Simulation summary

HISS run on an N vacancy with added S near the interface of Si3N4 on the polar faces of GaN, 1.2 Å into the amorphous Si3N4 from interface 1, the Ga face, (0001), of GaN against Si3N4 (remark: one site in one model; not checked against measurements) finished: passivation reaction energy (negative if exothermic) exchanging atoms with orthorhombic S8 (Fermi level at mid-gap of GaN) = -3.00 eV, passivation reaction energy (negative if exothermic) from H2S, releasing H2 (Fermi level at mid-gap of GaN) = -2.50 eV